DFT results

compound & symmetry & method & electron effective mass [mₑ] \\
\hline
Ba2HgTe2F2 & P-4m2 & r2SCAN & 0.28 \\